Simulation summary

Q: What does DFT (r2SCAN) give for CrW5B8 (space group C2) (remark: doubtful)?
A: The energy of mixing from Cr3B4 and W3B4 in the Immm structure is -15.26 meV/atom.